{"formula": "ReTe2", "case": "isolated sheet", "xc": "RPBE", "density of states within about 0.2 eV of the Fermi level [states/eV per atom]": 0.658}
{"formula": "Ti2Mo2CN", "sg": "I-4m2", "case": "at 12 GPa", "xc": "PET-OMat-S (machine-learned potential)", "volume [Å³/atom]": 12.0}